DFT results

Q: What does r2SCAN give for a free-standing 0.81 nm diameter [110] nanowire of Mo3Al (Pm-3n) (24 atoms per repeat, as Al6Mo18, 300 K, current along the wire) (remark: not checked against measurements; magnetic here, unlike the bulk, perhaps spuriously; functionals differ widely on its moments; its moments gain little, and may vanish with more k-points; very sensitive to the Fermi level)?
A: The conductance in the ballistic limit is 1.34 G₀, the G_ballistic/A is 0.200 ×10¹⁵ S/m², the per-area ballistic conductance ratio (G/A)/(G/A)_bulk is 0.403, the (σ/τ)/(σ/τ)_bulk at equal constant τ is 0.0982 and the majority-spin fraction of the ballistic conductance is 42 %.

Task: estimate the r2SCAN with semicore states result for an O atom (bonded to 1 Ga and 2 Zn at 1.86 to 2.00 Å) in amorphous Ga-Zn mixed oxide with a molar Ga-to-Zn ratio of 2:1 (defect-free, quenched sample 3) (remark: such values missed their lab check; a learned potential made the glass).
Answer: C_Q(¹⁷O) 4.40 MHz

Task: estimate the PBEsol result for the band of the antisymmetric Si-Cl stretch of Cl bonded to Si (one mode per cell) at the reacting site before the step O-H* + O-Si(nPr)Cl2* → (O)2Si(nPr)Cl* + HCl (earlier: Si(nPr)Cl3 binds at O-H and loses Cl as HCl) on OH-terminated amorphous SiO2 (4.1 OH nm⁻²) (1.5 nm² cell) (remark: such values missed their lab check in r2SCAN+rVV10; one small patch, and a learned potential made the glass).
Answer: harmonic frequency 568 1/cm

Task: estimate the r2SCAN result for rutile GeO2 (P42/mnm) with W on 6.25% of the Ge sites (2.2×10²¹ cm⁻³) (periodic array of neutral dopants, at the undoped r2SCAN lattice, site symmetry mmm) (remark: not checked against measurements; another form is close in energy, and other methods may prefer it).
Answer: average linear lattice strain if the cell were allowed to relax 0.595 %, stress-free strain along c 0.930 %, strain normal to the c axis if the cell were allowed to relax 0.427 %, ratio of linear lattice strain to dopant concentration, ε/N 2.66 Å3 and calculated change in E_g due only to the lattice strain from the dopants -0.270 eV

Task: estimate the optB88-vdW//rev-vdW-DF2 result for the elementary step RhCl(PF3)2* → RhCl(PF3)* + PF3* on Rh(211) at an Al precoverage of 5.6 nm⁻² (1.78 nm² cell) (remark: the same calculation in rev-vdW-DF2 missed its lab check on clean surfaces' barriers; an adsorbed state may be short-lived; it may split as it lands).
Answer: activation energy from the adsorbed reactant 0.37 eV

Task: estimate the LAK with a full core hole on r2SCAN geometries result for an O atom (of a hydroxyl; neighbours Ga at 2.01 Å (which has 5 O), In at 2.18 Å (6 O), In at 2.38 Å (6 O); H at 0.972 Å; 0.97 Å from the defect) at interstitial H (charge +1; as a hydroxyl; nearest metals Ga at 2.5 Å, In at 2.6 Å, In at 2.8 Å, In at 2.8 Å and In at 3.1 Å) in amorphous In-Ga-Zn oxide (In:Ga:Zn = 2:3:1) (1 eV broadening, energy scale calibrated to ZnO's measured peak) (remark: not checked against measurements; a learned potential made the glass).
Answer: O K-edge absorption cross section at the 1st of 2 peaks 1.59 Mb and O K-edge XANES peak height (absolute cross section, 2nd of 2 peaks) 0.86 Mb

Q: What does r2SCAN with HSE06 band edges give for interstitial Ta (Ta_i) in Al7BN8 (Cm, #8) (an ordered alloy) (remark: a lower state may be missing; a charge may not be stable; the carriers may be the host's own; a further charge may be stable)?
A: The lowest thermodynamically stable charge state is -2 e.

Task: estimate the PBEsol on HSE06 geometries result for the complex formed by a substitutional Zr impurity at the Hf site and a substitutional Ba impurity at the Hf site (Zr_Hf–Ba_Hf) in monoclinic HfO2 (charge -1, spin 1/2, about C1 symmetry, nucleus: Hf with 7 O at 2.04 to 2.21 Å, 2.16 Å from the atom with the most spin) (remark: this charge is never the stable one; the isotropic part lacks core polarization).
Answer: ¹⁷⁷Hf isotropic hyperfine parameter a_iso -8.51 MHz and dipolar ¹⁷⁷Hf hyperfine coupling constant T (A∥ = a_iso + 2T) -0.40 MHz

Task: estimate the result of a collision-limit estimate on ωB97M-V//PBE0-D3(BJ) for the gas-phase reaction Pd(PF3)4 → Pd(PF3)3 + PF3 (remark: not checked against measurements).
Answer: log10(k∞,max/s⁻¹) at 200 °C 11.3

Q: What does r2SCAN+rVV10 give for the band of the skeletal bend at Si bonded to C, two O and Si (mixed with the Si-Si stretch of Si bonded to C, two O and Si; the highest in wavenumber of 3 such; one mode per cell) at the reacting site after the step Si-H* + SiPh(OMe)3 → Si-SiPh(OMe)2* + MeOH on H-passivated Si(100)-2×1 surface made up of H–Si–Si–H dimers (1.2 nm² cell) (remark: the product may have lower forms)?
A: The harmonic frequency is 546 1/cm and the harmonic wavenumber ν̃ of the deuterated analogue (D instead of H) is 526 1/cm.

Q: What does r2SCAN give for Mo3Si (Pm-3n) (Cr3Si-type structure, in tension along [110], other stresses relaxed)?
A: The interatomic distance of the most elongated Mo-Si neighbor pair at 0% strain in tension is 2.731 Å, the interatomic distance of the most elongated Mo-Si neighbor pair at 1% strain in tension is 2.756 Å, the interatomic distance of the most elongated Mo-Si neighbor pair at 2.5% strain in tension is 2.794 Å, the interatomic distance of the most elongated Mo-Si neighbor pair at 5% strain in tension is 2.858 Å, the interatomic distance of the most elongated Mo-Si neighbor pair at 7.5% strain in tension is 2.921 Å and the interatomic distance of the most elongated Mo-Si neighbor pair at 10% strain in tension is 2.986 Å.

Task: estimate the ωB97M-V/SMD//B3LYP-D4 result for the first intermediate in silicon nitride etching by aqueous HF, modeled as Si-N cleavage in the Si(NH2)2(OH)-NHSiH3 cluster (1 further explicit water, etchant at 1 mol/L, associative path; at this point: adduct).
Answer: Si-N WBO (bond to leaving group) 0.75, IAO atomic charge at the Si centre 1.82 e, leaving N atom charge (IAO) -1.19 e and bond order (Wiberg) of the new Si–F linkage 0.48